{"formula": "amorphous In-Ga-Zn oxide (In:Ga:Zn = 2:1:2)", "case": "O atom (bonded to 2 In and 2 Zn; 2.79 Å from the defect) at an O vacancy holding one H (charge -1; as H on metal; the missing O was bonded to 2 Ga and 1 Zn; nearest metals Zn at 1.7 Å, Ga at 1.8 Å, Ga at 2.6 Å, Zn at 2.9 Å and In at 3.2 Å)", "xc": "r2SCAN meta-GGA", "remark": "such values missed their lab check; a learned potential made the glass; it may ionize in a larger cell; metals trap two of the electrons, and in HSE06 such forms are almost never as stable as charge +1; includes a lasting rearrangement of the glass", "¹⁷O quadrupole coupling C_Q (eQV_zz/h) [MHz]": -1.93, "quadrupole asymmetry parameter η": 0.18}
{"formula": "Sc-doped polar orthorhombic Hf0.5Zr0.5O2 (Pca2₁) with Sc on 6.25% of cation sites and charge-compensating vacancies on 1.56% of O sites", "case": "(001) growth plane, +3% biaxial strain, disorder represented by a single quasi-random Hf15Zr15Sc2O63 supercell", "xc": "DFT (PBEsol)", "remark": "not checked against measurements", "a lattice parameter [Å]": 5.390, "unit-cell parameter b [Å]": 5.185, "c lattice parameter [Å]": 4.982}
{"formula": "half-reaction [Ru(C2O4)(H2O)4]⁺(aq) + e⁻ → [Ru(C2O4)(H2O)4](aq)", "case": "ligand, in any protonation state: oxalate", "xc": "r²SCAN-D4/SMD//B3LYP-D4 with no outer waters and a literature proton hydration energy", "remark": "the same calculation in ωB97M-V/SMD missed its lab check; the method's mean absolute error on like measurements is 0.26 V", "standard reduction potential vs. SHE [V]": -0.14}
{"formula": "orthorhombic ZrSi2", "sg": "Cmcm, No. 63", "case": "Zr self-interstitial, most favourable hollow-site position identified, excluding dumbbell configurations", "xc": "r²SCAN + dilute-defect thermodynamics with r²SCAN vibrations", "remark": "not checked against measurements", "base-10 logarithm of the equilibrium number of defects per lattice site at 400 °C in the stoichiometric compound": -42.5, "log10 of the equilibrium defect site fraction (per lattice site) at 400 °C, 0.2 at.% Si excess": -48.2, "log10 of the equilibrium defect site fraction (per lattice site) at 400 °C, 0.2 at.% Zr excess": -31.0}
{"formula": "decomposition step of surface-bound cyclic C(CHCH)CHCHCHCH to cyclic C(CHC)CHCHCHCH plus adsorbed H on Ru(0001)", "xc": "RPBE//rev-vdW-DF2", "activation energy from the adsorbed reactant [eV]": 0.38}
{"formula": "hexagonal AlN", "sg": "P63mc, No. 186", "case": "wurtzite-type, uniaxial deformation normal to (11-20) without Poisson relaxation", "xc": "r2SCAN meta-GGA", "energy relative to the unstrained structure at 1.2% tensile strain [meV atom⁻¹]": 1.8, "energy relative to the unstrained structure at 3% tensile strain [meV atom⁻¹]": 11.3, "energy relative to the unstrained structure at 6% tensile strain [meV atom⁻¹]": 43.5, "energy relative to the unstrained structure at 9% tensile strain [meV atom⁻¹]": 93.5, "energy relative to the unstrained structure at 12% tensile strain [meV atom⁻¹]": 158.4, "energy relative to the unstrained structure at 15% tensile strain [meV atom⁻¹]": 235.4}
{"formula": "Al(CH3)2Cl + SiH3N(CH3)2 → Al(N(CH3)2)(CH3)Cl + SiH3CH3 (ligand exchange, gas phase)", "xc": "PW6B95-D3(BJ)//ωB97X-D3(BJ)", "remark": "not checked against measurements", "ΔH‡ (298 K, singlet path, vs. separated reactants) [kJ mol⁻¹]": -1.2}
{"formula": "Ru(EtCp)2 adsorbed on bare Rh(111)", "case": "molecular adsorption, coverage 1.01 nm⁻²", "xc": "rev-vdW-DF2", "remark": "partly dissociated, with a bond stretched by over 18%", "min. d(Ru–Rh), adsorbate Ru to surface Rh [Å]": 2.54}
{"formula": "bare bixbyite In2O3(111)", "case": "etch step CH3Cl(g) → CH3 (on 1 O) + Cl (on 2 In) (CH3Cl breaking its C-Cl bond), 1.78 nm² cell", "xc": "r²SCAN+rVV10", "remark": "charges from the smooth valence density", "AIM atomic charge of the reacting In at the TS geometry [e]": 1.90, "AIM atomic charge of the reacting O at the TS geometry [e]": -1.17, "AIM atomic charge of the reacting C at the TS geometry [e]": -0.10, "AIM atomic charge of the reacting Cl at the TS geometry [e]": -0.54}
{"formula": "Sc/Ta co-substituted Pca2₁ ZrO2 (Sc on 12.5% of cation sites, Ta on 12.5% of cation sites)", "case": "cell and ions relaxed to zero stress, single Zr24Sc4Ta4O64 SQS cell", "xc": "HSE06 hybrid DFT", "remark": "not checked against measurements", "calculated bandgap energy (counting any defect levels) [eV]": 5.23}
{"formula": "corundum (Al2O3)", "case": "F substitutional on O, charge state -1", "xc": "r2SCAN meta-GGA", "remark": "such values missed their lab check, which had only other elements", "Al 2p XPS binding energy shift from the pristine host (initial-state approximation, one atom 1.6 Å away from the defect center) [eV]": -0.38, "Al 2p XPS binding energy shift from the pristine host (initial-state approximation, one atom 1.8 Å away from the defect center) [eV]": -0.24, "Al 2p XPS binding energy shift from the pristine host (initial-state approximation, one atom 2.2 Å away from the defect center) [eV]": -0.44, "Al 2p XPS binding energy shift from the pristine host (initial-state approximation, one atom 2.4 Å away from the defect center) [eV]": -0.90, "Al 2p XPS binding energy shift from the pristine host (initial-state approximation, one atom 2.9 Å away from the defect center) [eV]": -0.38, "Al 2p XPS binding energy shift from the pristine host (initial-state approximation, one atom 3.6 Å away from the defect center) [eV]": -0.70}
{"formula": "transition state in the aqueous cleavage of the Y-O bond of Y(OH)F(H2O)-OY(OH)2(H2O) (a cluster model of Y2O3) by acid hydrolysis with H3O⁺", "case": "3 further explicit waters, etchant at 1 mol/L, hydrolysis; at this point: Y-O breaks", "xc": "ωB97M-V/SMD//B3LYP-D4", "Wiberg bond order (WBO) of the yttrium–oxygen bond to the leaving group": 0.10, "intrinsic atomic orbital partial charge on the central yttrium atom [e]": 1.57, "net atomic charge of the leaving O from IAO population analysis [e]": -0.87}